Simulation summary

Calculations on cubic ZnBa2TeO6 [Fm-3m] (gap: own, wavelength: 747, pitch: 336, height: 374) with r2SCAN, with independent particles yield a n_film(747 nm) of 2.16 and a 747 nm k value of the film of 0.00.